Calculated properties

We ran r2SCAN+rVV10 on the band of the Ti-Cl stretch of Cl bonded to Ti (mixed with the antisymmetric Hf-O stretch of O bonded to three Hf and Ti; antisymmetric Hf-O stretch of OH bonded to two Hf; one mode per cell) at the reacting site after the step O-H* + TiCl4 → O-TiCl3* + HCl on hydroxylated monoclinic HfO2(-111) slab carrying 2.3 bridging and 2.3 terminal OH groups per square nanometer (1.3 nm² cell) (remark: the product may have lower forms; less sure, as it couples to atoms that were held) and found that its fraction of the band's vibrational character from the assigned motion is 45 %.
When rs-GaN with 2.08 cation% Li and 4.17 cation% Ti (stress-free, one quasi-random Ga45Ti2LiN48 cell) is calculated with r2SCAN+rVV10 (remark: the same calculation in HSE06 missed its lab check), the calculated band gap (counting any defect levels) is 1.18 eV.